Computed values

rev-vdW-DF2 predicts that the reaction HCOOH* + O* → HCOO* + OH* on the Mo(110) surface (remark: this method missed its lab check) has an activation barrier from the separately adsorbed reactants of 0.26 eV.

rev-vdW-DF2 predicts that the reaction Ru(MeCp)2* + O* → Ru(MeCp)* + cyclo[C(CH3)(O)CHCHCHCH]* on Ru(0001) (remark: this method missed its lab check; only an estimate, as no saddle converged) has an activation barrier from the separately adsorbed reactants of 0.93 eV.

RPBE//rev-vdW-DF2 predicts that the reaction Rh(EtCp)* + O* → Rh(cyclo[C(CHCH3)CHCHCHCH])* + OH* on Rh(211) has an activation barrier from the separately adsorbed reactants of 1.00 eV.

optB88-vdW//rev-vdW-DF2 gives the reaction CH2C(O)O* + O* → CHC(O)O* + OH* on Ir(111) (remark: the same calculation in rev-vdW-DF2 missed its lab check) an activation barrier from the separately adsorbed reactants of 1.60 eV.